Simulation summary

formula	system	theory	remark	result
4H-SiC (P63mc) with Cd on 2.78% of the C sites (1.3×10²¹ cm⁻³)	periodic array of neutral dopants, site beside 4 Si (hexagonal), at the undoped r2SCAN lattice, site symmetry 3m, no spin-orbit coupling	HSE06 on r²SCAN geometries	not checked against measurements; another form is close in energy, and other methods may prefer it	scattering potential of the dopant for valence band holes (product of cell volume and r.m.s. matrix element, wave vector change 0.79 Å⁻¹, 0.27 eV from the band edge) 70 eV Å³
hexagonal SiC (4H, P6₃mc) containing 7.6×10²⁰ Mg atoms/cm³ in place of 1.56% of the C atoms	periodic dopant array (neutral), hexagonal site, first shell 4 Si, lattice not relaxed for doping (undoped r2SCAN), Cs point group at the site, without SOC	HSE06 on r²SCAN geometries	not checked against measurements; another form is close in energy, and other methods may prefer it	scattering potential of the dopant for valence band holes (product of cell volume and r.m.s. matrix element, wave vector change 0.59 Å⁻¹, 0.14 eV from the band edge) 98 eV Å³
GaSb (F-43m) with Zn on 1.56% of the Ga sites (2.7×10²⁰ cm⁻³)	periodic array of neutral dopants, at the undoped r2SCAN+rVV10 lattice, no spin-orbit coupling	LAK on r²SCAN geometries	not checked against measurements	scattering potential of the dopant for valence band holes (product of cell volume and r.m.s. matrix element, wave vector change 0.45 Å⁻¹, 0.22 eV from the band edge) 46 eV Å³
InAlP2 in the P-4m2 structure with 6.25% substitution of Al by Zn (6.8×10²⁰ cm⁻³)	ordered alloy, neutral dopants in a periodic supercell, undoped r2SCAN lattice parameters, without SOC	LAK on r²SCAN geometries	not checked against measurements	scattering potential of the dopant for valence band holes (product of cell volume and r.m.s. matrix element, wave vector change 0.55 Å⁻¹, 0.19 eV from the band edge) 44 eV Å³
Si (Fd-3m) with Be on 1.56% of the Si sites (7.7×10²⁰ cm⁻³)	periodic array of neutral dopants, at the undoped r2SCAN lattice, no spin-orbit coupling	LAK on r²SCAN geometries	not checked against measurements	scattering potential of the dopant for valence band holes (product of cell volume and r.m.s. matrix element, wave vector change 0.58 Å⁻¹, 0.29 eV from the band edge) 110 eV Å³